First-principles data

* La2MgAg4Ga3 (space group P-4m2): r2SCAN spectral width of the hyperbolic regime 0.00 eV, mean interband ε″ (800–2500 nm) 35
* Ca3MgAg8 (space group R3m): r2SCAN spectral width of the hyperbolic regime 0.00 eV, mean interband ε″ (800–2500 nm) 34
* ScHf2InC (space group P4/mmm): r2SCAN spectral width of the hyperbolic regime 0.00 eV, mean interband ε″ (800–2500 nm) 5.7
* SrAgIn3 (space group Cmcm): r2SCAN spectral width of the hyperbolic regime 0.00 eV, mean interband ε″ (800–2500 nm) 30
* La4NiIr2 (space group C2/m): r2SCAN spectral width of the hyperbolic regime 0.00 eV, mean interband ε″ (800–2500 nm) 30
* LaCoNiP2 (space group I-4m2): r2SCAN spectral width of the hyperbolic regime 0.00 eV, mean interband ε″ (800–2500 nm) 29
* Sr2Pt2Zn (space group Immm): r2SCAN spectral width of the hyperbolic regime 0.00 eV, mean interband ε″ (800–2500 nm) 18
* LaNiSi (space group P-6m2): r2SCAN spectral width of the hyperbolic regime 0.12 eV, mean interband ε″ (800–2500 nm) 40